First-principles data

SevenNet-0 (machine-learned potential) run on SnGeW₂O₁₀ (space group Pm, #6) (remark: doubtful: the cell and its end members may not have kept one structure) finished: alloy formation enthalpy from the Pmc21 parent compounds SnWO₅ and GeWO₅ = 29.98 meV/atom